DFT results

Task: estimate the r2SCAN result for Sr2Ni4Ga3Ge (strontium nickel gallium germanide) [P-4m2].
Answer: theoretical band gap 0.00 eV

Task: estimate the r2SCAN result for KBaPb4 [F-43m].
Answer: states at the Fermi level 0.58 per eV per atom

Task: estimate the r2SCAN result for CaZr2Zn9 intermetallic [R-3m].
Answer: site moments (Zr) 0.56 μB

Q: What does r2SCAN give for ScNb(PO4)2(SO4) [Cc]?
A: The mean Bader basin volume (Sc) is 8.2 Å³, the mean Bader basin volume (Nb) is 9.1 Å³, the mean Bader basin volume (P) is 2.8 Å³, the mean Bader basin volume (S) is 3.4 Å³ and the mean Bader basin volume (O) is 16.6 Å³.